Calculated properties

crystal	space group	theory	computed VBM–CBM gap [eV]
monoclinic ordered LiTa$_{0.5}$Nb$_{0.5}$O$_{3}$	C2, monoclinic	hybrid DFT (HSE06)	5.36